{"compound": "underdense amorphous InGaZnO4 of density 4.75 g/cm³", "system": "Ga atom (bonded to 4 O; 2.87 Å from the defect) at interstitial H (charge +1; as a hydroxyl; nearest metals Ga at 2.6 Å, In at 2.8 Å, Ga at 2.9 Å, Zn at 3.0 Å and Zn at 3.4 Å)", "method": "r²SCAN", "remark": "not checked against measurements; a learned potential made the glass; without the cell's charged background, about 0.2 eV higher per unit of positive charge; with the core hole its sign may differ", "initial-state Ga 1s binding energy relative to the average for gallium in the defect-free film [eV]": 0.19, "defect-induced initial-state shift in the Ga 1s binding energy of the same atom [eV]": 0.09}